formula, space group, system, functional, result
orthorhombic NH4BF4, -, gap: G0W0, the Bethe-Salpeter equation (on r2SCAN's bands), "Bethe-Salpeter binding energy Eb of the first singlet exciton 1.854 eV; energy of the first bright exciton relative to the lowest singlet exciton 627 meV; splitting between the lowest singlet and the first non-dark singlet 20 meV; total oscillator strength density of the lowest-lying bright exciton 2.95 per nm³; f_osc (first bright exciton, optimal polarization) 8.8 per nm³; singlet–triplet energy gap ΔEST 160.5 meV"
CsHBr2, I4/mcm, -, the Bethe-Salpeter equation (on r2SCAN's bands), Bethe-Salpeter binding energy Eb of the first singlet exciton 1.132 eV; energy of the first bright exciton relative to the lowest singlet exciton 158 meV; splitting between the lowest singlet and the first non-dark singlet 158 meV; singlet–triplet energy gap ΔEST 1079.1 meV
K5NO6H4, P1, -, the Bethe-Salpeter equation (on r2SCAN's bands), Bethe-Salpeter binding energy Eb of the first singlet exciton 3.847 eV; S1–T1 exciton energy gap 1108.6 meV
Mg2GeS2Cl2, P2_1/m, gap: G0W0, the Bethe-Salpeter equation (on r2SCAN's bands), "Bethe-Salpeter binding energy Eb of the first singlet exciton 0.349 eV; E(first bright exciton) − E(S1) 0.000 meV; splitting between the lowest singlet and the first non-dark singlet 0.000 meV; total oscillator strength density of the lowest-lying bright exciton 0.23 per nm³; f_osc (first bright exciton, optimal polarization) 0.7 per nm³; singlet–triplet energy gap ΔEST 94.9 meV"
MgZnO4H4, P-3m1, -, the Bethe-Salpeter equation (on r2SCAN's bands), Bethe-Salpeter binding energy Eb of the first singlet exciton 0.756 eV; energy of the first bright exciton relative to the lowest singlet exciton 560 meV; singlet–triplet energy gap ΔEST 104.3 meV
BaNaRbH4, I4mm, -, the Bethe-Salpeter equation (on r2SCAN's bands), Bethe-Salpeter binding energy Eb of the first singlet exciton 0.719 eV; singlet–triplet energy gap ΔEST 354.0 meV
KSnVO4, Cmcm, -, the Bethe-Salpeter equation (on r2SCAN's bands), "Bethe-Salpeter binding energy Eb of the first singlet exciton 0.702 eV; energy of the first bright exciton relative to the lowest singlet exciton 0.000 meV; total oscillator strength density of the lowest-lying bright exciton 0.77 per nm³; f_osc (first bright exciton, optimal polarization) 2.3 per nm³; singlet–triplet energy gap ΔEST 293.4 meV"
PSBr, Pbcm, -, the Bethe-Salpeter equation (on r2SCAN's bands), Bethe-Salpeter binding energy Eb of the first singlet exciton 0.936 eV; energy of the first bright exciton relative to the lowest singlet exciton 195 meV; singlet–triplet energy gap ΔEST 449.3 meV
RbNaF2, R-3m, -, the Bethe-Salpeter equation (on r2SCAN's bands), "Bethe-Salpeter binding energy Eb of the first singlet exciton 1.470 eV; energy of the first bright exciton relative to the lowest singlet exciton 0.000 meV; total oscillator strength density of the lowest-lying bright exciton 2.66 per nm³; f_osc (first bright exciton, optimal polarization) 8.0 per nm³; singlet–triplet energy gap ΔEST 175.5 meV"
ScZnKS3, Cmcm, -, the Bethe-Salpeter equation (on r2SCAN's bands), "Bethe-Salpeter binding energy Eb of the first singlet exciton 0.518 eV; energy of the first bright exciton relative to the lowest singlet exciton 0.000 meV; splitting between the lowest singlet and the first non-dark singlet 0.000 meV; total oscillator strength density of the lowest-lying bright exciton 0.72 per nm³; f_osc (first bright exciton, optimal polarization) 2.2 per nm³; singlet–triplet energy gap ΔEST 67.4 meV"
AcHO, Pnma, -, the Bethe-Salpeter equation (on r2SCAN's bands), Bethe-Salpeter binding energy Eb of the first singlet exciton 0.518 eV; singlet–triplet energy gap ΔEST 192.7 meV
RbBH4 (rubidium tetrahydroborate), P4_2/nmc, -, the Bethe-Salpeter equation (on r2SCAN's bands), Bethe-Salpeter binding energy Eb of the first singlet exciton 1.489 eV; energy of the first bright exciton relative to the lowest singlet exciton 46 meV; total oscillator strength density of the lowest-lying bright exciton 2.39 per nm³; singlet–triplet energy gap ΔEST 477.9 meV